First-principles data

At the r²SCAN with HSE06 band edges level, the N_O defect in LiGaW2O8 (lithium gallium tungsten oxide) (space group P2/c) (on the 4g position, fractional coordinates 0.39, 0.12, 0.91) (remark: further charges may be stable) shows a no. of unpaired electrons for defect charge +3 of 0.00, a no. of unpaired electrons for defect charge +2 of 1, a no. of unpaired electrons for defect charge 0 of 1 and a no. of unpaired electrons for defect charge -1 of 0.00.

At the DFT (r2SCAN) level, the (10-1) facet of Ag3F8 (silver fluoride) (space group P2_1/c) (terminated by a half-occupied layer of Ag over AgF3) shows a calculated surface electronic gap of 0.42 eV.